DFT results

r2SCAN run on Si dangling bond (backed by two N and one O) with added OH near the interface of Si4O5N2 on Si(001), 1.9 Å from interface 1 on the amorphous Si4O5N2 side (remark: one site in one model; the site was built around H, so may be tight; a lower structure may be missing; not checked against measurements) finished: binding energy (positive if bound) relative to a free OH radical (charge 0 before and after) = 5.66 eV, binding energy (positive if bound) relative to a free OH radical (Fermi level at the VBM of Si) = 4.97 eV, binding energy (positive if bound) relative to a free OH radical (Fermi level at mid-gap of Si) = 5.35 eV, binding energy (positive if bound) relative to a free OH radical (Fermi level at the CBM of Si) = 5.66 eV